Computed values

According to one-shot HSE06 on r2SCAN+rVV10 orbitals and geometries, a free-standing (011) film of 8 cation layers cut from monoclinic (P21/c) HfO2 (with 4 H2O taken up on each face per 37 Å² cell) (remark: not checked against measurements) has an E_rel w.r.t. monoclinic P21/c bulk and H2O(g) at 0 K of -112.9 meV per cation.

According to r2SCAN on r2SCAN+rVV10 geometries, an isolated slab with 8 metal-atom layers built from bulk P21/c Hf0.5Zr0.5O2 in the (011) orientation (Hf/Zr in alternate layers, double-sided adsorption, 4 H2O per side, cell area 38 Å²) (remark: not checked against measurements) has an E_rel w.r.t. monoclinic P21/c bulk and H2O(g) at 0 K of -155.9 meV per cation.

According to PBEsol on r2SCAN+rVV10 geometries, a free-standing (100) film of 2 cation layers cut from polar orthorhombic (Pca21) ZrO2 (polar axis c, with 2 H2O taken up on each face per 26 Å² cell) (remark: not checked against measurements) has an E_rel w.r.t. monoclinic P21/c bulk and H2O(g) at 0 K of -102.8 meV per cation and an E(parent bulk) − E(monoclinic P21/c bulk) of 52.3 meV per cation.